Calculated properties

When Cu at a Σ = 13 (431)[-111] symmetric tilt GB in body-centred cubic Mo (replacing molybdenum 2.9 Å from the grain-boundary plane, one solute atom for every 1.01 nm²) is calculated with r2SCAN (remark: this method missed its lab check), the segregation energy from a substitutional site in bulk Mo (negative if bound) is -0.13 eV.